Formula; Space group; Case; Theory; E_vac − EF [eV]; lab value
Mo6V2Ti(11-22) slab; P-31m; -; r2SCAN meta-GGA; 3.92; -
Mo2SiAs(0001) slab; P-6m2; -; r2SCAN meta-GGA; 5.24; -
ω-Zr(21-31) slab; -; -; r²SCAN+D4; 3.35; Zr (P63/mmc): work function = 4.05 eV (thermionic)
W2Li3O7(100) slab; Cmc2_1; -; r²SCAN+rVV10; 3.22; -
V2IrO6(110) slab; P4_2/mnm; -; r2SCAN meta-GGA; 6.01; -
LaSiSb(101) slab; Cmcm; -; r2SCAN meta-GGA; 3.53; -
Cs6SBr(131) slab; C2/m; -; r²SCAN+rVV10; 1.82; -
RhCoFe2(110) slab; Fm-3m; -; r2SCAN meta-GGA; 4.83; -
HfTe2(0001) slab; R-3m; -; r²SCAN+D4; 4.86; -
Os3WSc2(10-12) slab; P6_3/mmc; -; DFT-LDA; 4.24; -
AlFe(101) slab; P4/mmm; -; r2SCAN meta-GGA; 4.74; -
Sc6Ag5; Immm; (121) surface; r2SCAN meta-GGA; 3.55; -
SnNb2Hf(212) slab; P4_2/mmc; -; DFT (PBEsol); 3.85; -
Pt5Zn4Ga; Pmmm; (111) surface; r2SCAN meta-GGA; 4.90; -
TaHfBa2O6(210) slab; Fm-3m; -; r²SCAN+rVV10; 1.98; -
Al5Zr2Si(10-1) slab; P2_1/m; -; r2SCAN meta-GGA; 4.08; -
Ni2ScB2C(101) slab; I4/mmm; without spin polarization; r2SCAN meta-GGA; 3.08; -
HfTiN2; P4/mmm; (110) surface; r2SCAN meta-GGA; 2.29; -
AlZr2N MAX phase(21-30) slab; -; -; r2SCAN meta-GGA; 3.09; -
Cu4Se5S(021) slab; Pmmn; -; r2SCAN meta-GGA; 5.28; -
VO2(100) slab; I-4m2; -; r2SCAN meta-GGA; 5.63; VO2 (P21/c): work function = 4.81 eV
Ni3Ge(0001) slab; P6_3/mmc; without spin polarization; r2SCAN meta-GGA; 4.96; -
WOI4(110) slab; I4/m; -; r2SCAN meta-GGA; 5.68; -
delta-TaN(100) slab; -; -; r2SCAN meta-GGA; 2.85; TaN (phase not stated): work function = 4.3 eV (film, approximate, gate metal)